DFT results

Within r²SCAN+rVV10, initially bare GaN(10-10), after replacing 2.0 N per nm² by 3 Br each (0.99 nm² cell) is found to have a highest occupied level of the slab's upper half (relative to vacuum) of -6.82 eV and a lowest unoccupied level of the slab's upper half (relative to vacuum) of -4.07 eV.